DFT results

Compound	Space group	Case	Method	Remark	Result
Ge2Sn	I-4m2, No. 119	-	GGA-PBEsol	-	energy of formation 0.04 eV per atom
AlCu2InS2Se2	P1, No. 1	point defect Pb(In), 1-in-4 replacement	r²SCAN	-	lattice constant a 5.562 Å; lattice constant b 5.578 Å; lattice constant c 6.801 Å; mean distance from the doped site to its 4 nearest neighbours 2.752 Å; change in volume per atom 1.615 %
HgS3Se2Zn4	Imm2, No. 44	point defect V(Zn)⁰ (site 4 of 4), supercell size: 30 atoms, reference: pure elements	GGA-PBEsol	-	defect formation energy 3.59 eV
SiTi2	I4/mcm, No. 140	-	LDA	-	density of states within about 0.4 eV of the Fermi level 0.699 states/eV per atom
InIrO4	I41md, No. 109	-	TM	-	calculated band gap 0.00 eV
Al4PtRu3	R-3m, No. 166	-	GGA-PBEsol	-	bulk modulus 220 GPa
Mo3S9SeW2	-	point defect N(S) (site 8 of 9) in a sheet, 11.1% N doping	GGA-PBEsol	doubtful	work function 5.72 eV
AlIn2P3	Pm, No. 6	point defect V(P)⁰ (site 6 of 6), 24 atoms per supercell	TM	-	calculated widest gap near the Fermi level 0.316 eV; calculated gap between filled and empty levels 0.000 eV
Mg2TaN3	C2/c	(110) surface, 14.9 Å film	r2SCAN+SOC	-	electron affinity 2.14 eV
PdPt4Ti5	P4/mmm, No. 123	(110)-oriented surface, 3.9 Å thick film	GGA-PBEsol	-	surface energy 2.28 J/m²
GeNiO4Zn	Cmcm, No. 63	-	optB88-vdW	not the ground state; doubtful: it includes the strain energy of another functional's geometry	energy of formation -1.48 eV per atom
AlAsB3P3	Pm, No. 6	point defect V(B)⁰ (next to 4 P), 32 atoms per supercell	LDA	-	calculated widest gap near the Fermi level 0.389 eV; calculated gap between filled and empty levels 0.000 eV
C3Ta3W	R3m, No. 160	(11-20)-oriented surface, 4.6 Å thick film	GGA-PBEsol	-	density of states within about 0.2 eV of the Fermi level 0.544 states/eV per atom
A15 IrTi3	-	point defect Co(Ti), 1-in-24 replacement	r²SCAN	-	substitution energy 0.07 eV
Cr4MoPt	F-43m, No. 216	point defect W(Cr), 1-in-16 replacement	GGA-PBEsol	-	substitution energy 0.67 eV
Al2BiO8Sb	Cmmm, No. 65	-	PBE0-1/3	-	calculated gap between filled and empty levels 3.667 eV
Ir2MgY3	P4/mmm, No. 123	-	OFR2	-	density of states within about 0.2 eV of the Fermi level 0.575 states/eV per atom
trigonal H6K2Si	-	point defect V(K)⁰, 54 atoms per supercell	r²SCAN	-	calculated widest gap near the Fermi level 2.314 eV; calculated gap between filled and empty levels 0.000 eV
Ga2S3Te2	C2/m, No. 12	-	rev-vdW-DF2	-	energy of formation -0.37 eV per atom
NbO5V	P21/m, No. 11	(010)-oriented surface, 9.2 Å thick film	HSE06	-	calculated band gap 3.12 eV
Au3Mg5	I4/mcm, No. 140	-	M11-L	-	density of states within about 0.4 eV of the Fermi level 0.214 states/eV per atom
O4Sc2Y	Cmcm, No. 63	point defect P(O) (next to 2 Sc and 2 Y), 1-in-24 replacement	SOGGA	-	density of states within about 0.4 eV of the Fermi level 0.203 states/eV per atom
Nb5Te4	I4/m, No. 87	(110)-oriented surface, 21.8 Å thick film	r²SCAN	-	calculated band gap 0.00 eV
Cu8Al3	C2/m	(100) surface, 4.0 Å film	EAM (force field)	-	surface energy 1.60 J/m²